MACE-MPA-0 (machine-learned potential) gives Nb3Ni4 [No. 139] (remark: without LO-TO splitting) a highest phonon wavenumber at q = 0 (without LO–TO splitting) of 204 cm-1.
PBEsol predicts that ZrTa2Ti3Ge2Si [Amm2] has a heat of formation of -0.68 eV/atom.
MVS gives TiRuAl2 [No. 216] (+2.25% biaxial strain in the (111) plane) a CBM effective mass of 0.45 m_0.
r2SCAN gives Y3Cu4Ge4 [No. 71] (-1.5% uniaxial strain along [001]) a volume of 17.3 Å3/atom.